Calculations on LiBeBO3 (P1) with r²SCAN yield a magnetic moment of 0.00 μB per atom.
With GGA-PBE, we obtain for Fe3ScO6 (R3) a formation energy of -1.79 eV per atom.
Calculations on CsCu2F5 (I41md) with a study of an altermagnet's splitting in HSE06 (with r²SCAN+rVV10's k-mesh correction) (remark: from a coarse k-mesh) yield a mean altermagnetic splitting in HSE06 of 0.057 eV.
With GGA-PBE, we obtain for NiCoO2 (R-3m) a density of 6.38 g/cm³, an energy above competing phases of 28 meV/atom, a cohesive energy of 4.85 eV/atom and a states at Fermi level of 0.26 per eV per atom.